[HSE06 ΔSCF on r²SCAN+rVV10 geometries] bare β-Ga2O3(010), surface Ga atom (bonded to 3 O, and to F of the adsorbate; 0.1 Å above the adsorbate-free surface's top heavy atom) beside reacted WF6 (split into F5W (on Ga and O) and F (on Ga)), coverage 0.73 per nm² (remark: its lab check passed, but had no case like this; the surface is metastable, as it has a lower form; its calibration, in a metal, may not carry over; other products may be lower): core-level Ga 2p3/2 binding energy (from the vacuum level of the adsorbate-free surface, calibrated to one measured line) = 1122.57 eV